Simulation summary

Hf$_{0.5}$Zr$_{0.5}$O$_{2}$:Y,Mo (12.5 and 6.25 cat%, respectively) in the monoclinic P21/c phase, no applied stress, one SQS realization with cell contents Hf$_{13}$Zr$_{13}$Y$_{4}$Mo$_{2}$O$_{64}$
functional: r2SCAN+rVV10
ECN of Mo: 5.8
average first-shell bond length of Mo: 1.953 Å
ECN of O: 3.3
average first-shell bond length of O: 2.126 Å